formula	symmetry	method	result
Y4Te2SeS	No. 10	r²SCAN+rVV10	normalized first moment of the occupied Se 4p projected density of states about EF -5.42 eV; S 3p orbital occupancy per atom 4.5; normalized first moment of the occupied S 3p projected density of states about EF -5.76 eV
AuSn5P4	No. 139	r2SCAN	normalized first moment of the occupied P 3p projected density of states about EF -3.44 eV
Cs3LiPu2Br9	No. 164	r²SCAN+U	normalized first moment of the occupied Br 4p projected density of states about EF -4.42 eV
BaZrZnAs3	No. 11	r²SCAN+rVV10	normalized first moment of the occupied As 4s projected density of states about EF -10.19 eV; As 4p orbital occupancy per atom 4.2; normalized first moment of the occupied As 4p projected density of states about EF -1.99 eV
Rb3Pa2Se5Cl2	No. 139	r²SCAN+rVV10	normalized first moment of the occupied Se 4p projected density of states about EF -2.94 eV; Cl 3p orbital occupancy per atom 5.5; normalized first moment of the occupied Cl 3p projected density of states about EF -4.79 eV
YbTe2	P4/nmm	r²SCAN+rVV10	normalized first moment of the occupied Te 5p projected density of states about EF -2.64 eV
La8GeAs5	I-4	r²SCAN+rVV10	normalized first moment of the occupied Ge 4p projected density of states about EF -1.60 eV; As 4s orbital occupancy per atom 1.5; normalized first moment of the occupied As 4s projected density of states about EF -10.61 eV; As 4p orbital occupancy per atom 3.7; normalized first moment of the occupied As 4p projected density of states about EF -2.75 eV
Na2NpTi2S6	No. 12	r2SCAN	normalized first moment of the occupied S 3p projected density of states about EF -3.49 eV
Sc3In3ZrSe8	No. 166	r²SCAN+rVV10	normalized first moment of the occupied Se 4p projected density of states about EF -3.67 eV
CsRb3Np2Te6	No. 12	r²SCAN+rVV10	normalized first moment of the occupied Np 5f projected density of states about EF -0.92 eV; Te 5s orbital occupancy per atom 1.7; normalized first moment of the occupied Te 5s projected density of states about EF -10.00 eV; Te 5p orbital occupancy per atom 4.7; normalized first moment of the occupied Te 5p projected density of states about EF -1.49 eV
YbCrSb3	No. 57	r2SCAN	normalized first moment of the occupied Sb 5s projected density of states about EF -9.53 eV; Sb 5p orbital occupancy per atom 3.4; normalized first moment of the occupied Sb 5p projected density of states about EF -3.05 eV
CsGa2Bi2	No. 139	r²SCAN+rVV10	normalized first moment of the occupied Bi 6s projected density of states about EF -10.92 eV; Bi 6p orbital occupancy per atom 3.5; normalized first moment of the occupied Bi 6p projected density of states about EF -2.70 eV